ScAgSn [P6<sub>3</sub>mc], indium dopant on a tin site (In<sub>Sn</sub>), 1 in 12; GGA-PBEsol (remark: doubtful); substitution energy: 0.5 eV
VPt<sub>7</sub>(100) [I4/mmm], 5.8 Å film; GGA-PBEsol; work function: 5.5 eV